First-principles data

HSE06 predicts that AgZn₂AlTe₄ (No. 82) has a calculated minimum direct band gap of 1.83 eV, a calculated E_gap with SO coupling of 1.57 eV, a density ρ of 5.39 g/cm³ and an E_hull (compound itself excluded from the hull) of 13 meV/atom.

PBE0 gives BaLu₂O₄ (No. 63) an optical dielectric constant of 3.84, a min ω_opt(Γ) of 46 cm^-1 and a max. Gamma-point phonon frequency (incl. LO/TO splitting) of 606 cm^-1.

Boltzmann equation in r2SCAN predicts that Lu₂Ru₂O₇ (No. 227) (remark: without scattering by spins) has an anisotropy factor κ_lat(max)/κ_lat(min) at room temperature from the BTE with the r2SCAN meta-GGA of 1.00, a lattice contribution to the thermal conductivity along the least conducting axis at room temperature, calculated by solving the BTE with the r²SCAN functional of 3.35 W/m-K and a κ_l,avg at room temperature (r²SCAN) of 3.35 W/m-K.

Boltzmann equation in PET-MAD, on a structure that the potential relaxed and DFT didn't predicts that Zn2SiO4 (Pnma) (temperature: 300) has a coherence fraction κ_C/κ_L at room temperature (MLIP, BTE) of 20.94 %, a relative weight of the four-phonon channel in the scattering of phonons that carry heat, from MLIP-based Boltzmann transport at room temperature of 10.7 %, a phonon mean free path at 50% cumulative lattice thermal conductivity at room temperature (BTE, machine-learning potential) of 8.6 nm, a 300 K lattice thermal conductivity (LTC) along a from the Peierls–Boltzmann equation using a machine-learned potential of 1.39 W/m-K, a b-axis lattice thermal conductivity at room temperature (machine-learned interatomic potential, phonon BTE) of 2.74 W/m-K and a c-axis κ_lat at room temperature from Boltzmann transport with a machine-learned force field of 3.14 W/m-K.

r2SCAN gives manganochromite (manganese chromite) (remark: without scattering by spins) an a-axis lattice thermal conductivity at room temperature (r2SCAN, phonon BTE) of 30.97 W/m-K, a κ_lat,b (300 K, BTE, r2SCAN) of 30.97 W/m-K, a lattice thermal conductivity along the c axis at room temperature (BTE, r2SCAN) of 30.97 W/m-K, an average lattice thermal conductivity κ_L at room temperature without isotope scattering (Boltzmann transport equation, r2SCAN) of 31.33 W/m-K and a r2SCAN-BTE phonon thermal conductivity at room temperature, maximised over all directions of 30.97 W/m-K.

r2SCAN predicts that SrFeO₄ (strontium ferrate(VI)) (No. 88) has an enthalpy of formation of -1.84 eV per atom.

r2SCAN gives Sc₂Rh₃Zn (No. 164) a root-mean-square band velocity at E_F of 7.29 10⁵ m/s, a plasma frequency for light polarized along a of 4.72 eV, a plasma frequency for light polarized along b of 4.72 eV and a plasma energy along the c direction of 4.46 eV.

PBEsol gives the (01-18) surface of TiNb2C2 (R-3m) a surface energy of 2.54 J/m2.

HSE06 predicts that Cu₃MgFe₂O₈ (No. 12) (temperature: 300) has a proportion of heat-carrying phonon scattering due to 4-phonon interactions at room temperature (Peierls-Boltzmann equation, HSE06 hybrid functional) of 3.2 %, a phonon mean free path at which the normalized cumulative κ_L reaches 0.5 (BTE with HSE06, T = 300 K) of 123.0 nm and a κ_L enhancement of the isotopically pure crystal over natural abundance at room temperature in HSE06 of 1.14 %.

r2SCAN predicts that BaSnP (No. 129) (remark: metallic, and in good metals electrons carry most of the heat) has a Debye sound velocity of 1.53 km s⁻¹, a fastest elastic wave speed in any crystal direction of 4.80 km s⁻¹, a minimum acoustic velocity v_min over all propagation directions of 0.86 km s⁻¹, a longitudinal acoustic impedance of the polycrystalline aggregate of 16.3 MRayl and a κ_min (Cahill, 300 K) of 0.35 W/m-K.

HSE06 predicts that Na₂Mg₂(SO₄)₃ (No. 15) has a calculated band gap of 7.47 eV.

r2SCAN predicts that Ba₃Cd₂Sb₄ (No. 12) has a net magnetic moment μ of 0.00 Bohr magnetons per atom.